First-principles data

Calculations on BaY₂Se₄ (barium yttrium selenide) [No. 10] with HSEsol yield a magnetic moment per atom of 0.00 Bohr magnetons per atom.